| compound | functional | remark | adsorption Gibbs free energy ΔG_ads(T, p) at T = 200 °C and p = 10 Pa, harmonic approximation [eV] | adsorption Gibbs free energy ΔG_ads(T, p) at T = 300 °C and p = 10 Pa, harmonic approximation [eV] | adsorption Gibbs free energy ΔG_ads(T, p) at T = 400 °C and p = 10 Pa, harmonic approximation [eV] |
|---|---|---|---|---|---|
| CH3F adsorbed on Si-terminated tetragonal WSi2(112) | rev-vdW-DF2 | this method missed its lab check on binding energies | 0.75 | 0.94 | 1.12 |
| NH3 adsorbed on the Si-terminated NiSi2(111) surface | RPBE//rev-vdW-DF2 | the same calculation in rev-vdW-DF2 missed its lab check on binding energies | 0.75 | 0.97 | 1.18 |